In experiments on GaAs (F-43m), the formation enthalpy is -71 kJ/mol (298 K).
Q: What does r2SCAN give for GaAs (P2/m)?
A: The ΔE_f is 0.31 eV atom⁻¹.

Q: What does r2SCAN+D3(BJ) give for V2Zr2Se7Te (Pm)?
A: The ΔE_f is -1.10 eV atom⁻¹.